InAl3AsPSb2 in Cm
functional: PET-MAD-S 1.6 (machine-learned potential)
G_Hill: 30.01 GPa
E_VRH: 76.91 GPa
frequency of the highest optical mode at Γ in the computed cell: 370.3 cm^-1
energy relative to the composition-weighted average of InAl₃As₂Sb₂ and InAl₃P₂Sb₂ in their Cm forms: 6.316 meV per atom
Poisson's ratio (Hill): 0.281
calculated Vickers hardness (empirical relation): 4.532 GPa

SrSnNb2O8 in C2/m
functional: SevenNet-0 (machine-learned potential)
G_Hill: 24.99 GPa
E_VRH: 64.37 GPa
Poisson's ratio (Hill): 0.288
isotropic aggregate VP: 4.496 km/s
transverse sound velocity vt of the polycrystalline aggregate: 2.453 km/s
Debye temperature from elastic constants: 314.7 K